Computed values

DFT (r2SCAN) run on K2[B(OH)3](C4H2O4) (P212121, No. 19) finished: mass density = 1.91 g/cm3, E_compound − E_competing phases = 100 meV/atom, E_coh = 4.96 eV per atom
DFT (r2SCAN) run on B3 MgSe finished: mass density = 3.26 g/cm3, E_compound − E_competing phases = 5 meV/atom, E_coh = 3.59 eV per atom; vs expt.: MgSe (phase not stated): density = 4.21 g/cm³, cohesive energy = 662 kJ/mol (heats of formation)
BEEF-vdW run on MnWO4 (Cm, No. 8) finished: mass density = 6.93 g/cm3; vs expt.: MnWO4 (P2/c): density = 7.2 g/cm³
r2SCAN+rVV10 run on BiGaO2 (Pna21) finished: mass density = 8.04 g/cm3, E_compound − E_competing phases = 368 meV/atom, E_coh = 4.08 eV per atom, total DOS at the Fermi energy = 0.28 per eV per atom
r2SCAN+rVV10 run on SiI2 (P-3m1, No. 164) finished: mass density = 4.58 g/cm3, E_coh = 2.61 eV per atom
DFT (r2SCAN) run on CoFeVO5 (Pnma) finished: mass density = 4.07 g/cm3, E_compound − E_competing phases = 35 meV/atom, E_coh = 5.46 eV per atom
DFT (r2SCAN) run on Ta3B (Pmc21, No. 26) finished: mass density = 15.69 g/cm3, E_compound − E_competing phases = 33 meV/atom, E_coh = 7.95 eV per atom, total DOS at the Fermi energy = 0.64 per eV per atom
DFT (r2SCAN) run on In2GeS5 (C2/m, No. 12) finished: mass density = 3.92 g/cm3, E_compound − E_competing phases = 15 meV/atom, E_coh = 3.55 eV per atom
DFT (r2SCAN) run on La3Hf4N3 (P1, No. 1) finished: mass density = 9.60 g/cm3, E_compound − E_competing phases = 46 meV/atom, E_coh = 6.30 eV per atom, total DOS at the Fermi energy = 0.45 per eV per atom
DFT (r2SCAN) run on CaMnHf2Se6 (P2/m, No. 10) finished: mass density = 6.08 g/cm3, E_compound − E_competing phases = 54 meV/atom, E_coh = 4.85 eV per atom
r2SCAN+rVV10 run on KTcAs (P4/nmm) finished: mass density = 5.05 g/cm3, E_compound − E_competing phases = 93 meV/atom, E_coh = 3.85 eV per atom, total DOS at the Fermi energy = 0.32 per eV per atom
r2SCAN+U run on LiMn2O4 (Imma, No. 74) finished: mass density = 4.26 g/cm3, E_compound − E_competing phases = 3 meV/atom; vs expt.: LiMn2O4 (spinel, Fd-3m): density = 4.2 g/cm³
r2SCAN+rVV10 run on GaGeF7 (P-1, No. 2) finished: mass density = 4.50 g/cm3, E_compound − E_competing phases = 7 meV/atom, E_coh = 4.21 eV per atom
r2SCAN+U run on Ba2BiCoO5 (P21/c, No. 14) finished: mass density = 6.91 g/cm3
DFT (r2SCAN) run on TaGaC (P3m1, No. 156) finished: mass density = 10.45 g/cm3, E_compound − E_competing phases = 308 meV/atom, E_coh = 6.29 eV per atom, total DOS at the Fermi energy = 0.26 per eV per atom
DFT (r2SCAN) run on CoPdZn2 (I4/mmm, No. 139) finished: mass density = 9.28 g/cm3, E_compound − E_competing phases = 93 meV/atom, E_coh = 3.19 eV per atom, total DOS at the Fermi energy = 0.31 per eV per atom
r2SCAN+U run on Sr2YMnO5 (P-421m) finished: mass density = 5.26 g/cm3, E_compound − E_competing phases = 62 meV/atom, total DOS at the Fermi energy = 0.11 per eV per atom
DFT (r2SCAN) run on CdGa6GeAs8 (F-43m, No. 216) finished: mass density = 5.30 g/cm3, E_compound − E_competing phases = 48 meV/atom, E_coh = 3.14 eV per atom, total DOS at the Fermi energy = 0.04 per eV per atom
DFT-PBEsol run on LaFeGa2Al4 (P4/mmm, No. 123) finished: mass density = 5.14 g/cm3, E_compound − E_competing phases = 59 meV/atom, total DOS at the Fermi energy = 0.48 per eV per atom
DFT-PBEsol run on Ti15MnC8 (R3m, No. 160) finished: mass density = 4.72 g/cm3, E_compound − E_competing phases = 86 meV/atom, total DOS at the Fermi energy = 0.61 per eV per atom
r2SCAN+U run on BaLa2MnO6 (C2/m) finished: mass density = 5.78 g/cm3, E_compound − E_competing phases = 158 meV/atom
DFT (r2SCAN) run on CaZrSe3 (C2/m, No. 12) finished: mass density = 4.34 g/cm3, E_coh = 4.84 eV per atom
DFT (r2SCAN) run on Mn6SiB2 (P-6) finished: mass density = 6.72 g/cm3, E_compound − E_competing phases = 86 meV/atom, E_coh = 4.30 eV per atom, total DOS at the Fermi energy = 0.45 per eV per atom
DFT (r2SCAN) run on CuZn3O3 (Pm, No. 6) finished: mass density = 6.17 g/cm3, E_compound − E_competing phases = 52 meV/atom, E_coh = 3.76 eV per atom, total DOS at the Fermi energy = 0.05 per eV per atom